r²SCAN+rVV10 predicts that Hf2Zr2N3 in I4/mmm, No. 139 has a calculated band gap of 0.00 eV. DFT-HSE06 gives PoO2 in Fm-3m (+3% biaxial strain in the (001) plane, other dimensions held) (remark: without LO-TO splitting) a highest zone-center phonon of 461 cm⁻¹. MACE-MPA-0 (machine-learned potential) gives LaLuSbTe in R3m, No. 160 a lowest optical phonon at the zone centre (negative if imaginary) of 85.12 cm⁻¹. MACE-MPA-0 (machine-learned potential) gives AgIn2NiBiSb in C2 (at 8 GPa) (remark: without LO-TO splitting) a highest zone-center phonon of 192 cm⁻¹. DFT-PBEsol predicts that Ba2IrZnO6 in Fm-3m (at 6 GPa) (remark: not the ground state) has a volume of 12.5 Å³ per atom. DFT-r2SCAN predicts that HfZr2Rh6Ga3 in Immm, No. 71 (under 7.5 GPa pressure) (remark: without LO-TO splitting) has a highest zone-center phonon of 240 cm⁻¹. As measured, unstrained ZnS0.5Te0.5 (alloy) has a band gap of 2.36 eV. DFT-HSE06 gives Zn2STe in P3m1 (+1% uniaxial strain along [11-20]) a calculated band gap of 1.28 eV. DFT-r2SCAN gives GeSn2 in P3m1, No. 156 (uniaxial strain ε = +3% along [0001]) a volume of 31.7 Å³ per atom.